First-principles data

## diffusion of the pair of substitutional Sb and a vacancy on Si sites along the (114)[1-10] symmetric tilt grain boundary in C11b WSi2
r2SCAN results
remark: not checked against measurements
segregation energy from the same defect in bulk WSi2 (negative if bound): -2.86 eV